formula & space group & theory & calculated direct band gap [eV] \\
\hline
Ga5AlP5As & Cm & HSE06@PBE & 1.628 \\